Calculated properties

Calculations on zinc-blende InBi with DFT-LDA yield a DOS near EF (about ±0.4 eV) of 0.114 states/eV per atom. Calculations on BaNa2HfSe3S (Cm) with AM05 yield a calculated band gap of 2.12 eV. With HSE06 hybrid DFT, we obtain for Co2FeGa (P4/mmm) (remark: without LO-TO splitting) a highest phonon wavenumber at q = 0 (without LO–TO splitting) of 280 cm^-1. With B3PW91, we obtain for KAlS2 (I-4m2) a calculated direct gap Eg,dir of 4.434 eV. With SevenNet-l3i5 (machine-learned potential), we obtain for CdLu2SiO6 (R-3) (remark: without LO-TO splitting) a highest phonon wavenumber at q = 0 (without LO–TO splitting) of 701 cm^-1. With DFT (PBEsol), we obtain for Cd2Mg3S3Se2 (R3m) a hole eff. mass (directional harmonic avg.) of 0.388 mₑ, a Voigt–Reuss–Hill shear modulus of 16.42 GPa, a Young's modulus (Voigt–Reuss–Hill average) of 44.72 GPa, an elastic stiffness constant C11 of 78.59 GPa and an elastic stiffness constant C12 of 46.39 GPa. With DFT-LDA, we obtain for BeZnS2 (P-4m2) an electron effective mass m* of 0.40 mₑ. With DFT (PBEsol), we obtain for Ba2CdCaSe4 (P2/m) a lowest zone-centre optic mode frequency (negative when imaginary) of 38.79 cm^-1, an orientationally averaged electronic relative permittivity εr,∞ of 6.923 and a direction-averaged n(0) of 2.631. Calculations on MgTi2O4 spinel (Fd-3m) (+3% biaxial strain parallel to (110)) with TM yield a calculated band gap of 0.00 eV. With DFT (PBEsol), we obtain for Sc3InO (Pm-3m) an average volume per atom of 17.0 Å3/atom. Calculations on YSc2InN4 (P4/mmm) with PET-MAD-S 1.6 (machine-learned potential) yield a bulk elastic modulus of 181 GPa. With DFT (PBEsol), we obtain for RbLiO2 (P63/mmc) an electron effective mass m* of 0.44 mₑ. Calculations on Y2PtO2 (I4/mmm) with WC (remark: doubtful) yield a DOS near EF (about ±0.2 eV) of 0.006 states/eV per atom. With DFT (PBEsol), we obtain for Cs2AuPbF6 (Fm-3m) a formation energy of -2.04 eV/atom. Calculations on MgCN2 (R-3m) (+1.5% [11-20]/[1-100] shear strain) with DFT (PBEsol) (remark: without LO-TO splitting) yield a highest phonon wavenumber at q = 0 (without LO–TO splitting) of 2118 cm^-1. Calculations on In6P4SbAs (Cm) (+3% biaxial strain in the (010) plane, other dimensions held) with DFT (PBEsol) yield a calculated band gap of 0.00 eV.